{"formula": "hydroxylated m-HfO2(-111) with 2.3 terminal OH, 2.3 bridging OH and 2.3 H2O per nm²", "case": "surface O atom (bonded to H and Hf, and to Sn of the adsorbate; level with the adsorbate-free surface's top heavy atom; one of 2 alike) beside reacted Sn(NMe2)4 (turned into C8H25N4Sn (with H from the slab, on Hf and O)), adsorbed at an areal density of 0.76/nm²", "xc": "r²SCAN on r²SCAN+rVV10 geometries", "remark": "other products may be lower", "Bader atomic charge q(O) in the electronic ground state [e]": -1.30, "Bader atomic charge q(O) in the core-hole final state, hole charge counted [e]": -1.00, "range of initial-state O 1s core-level shifts among like atoms (max − min) [eV]": 0.18}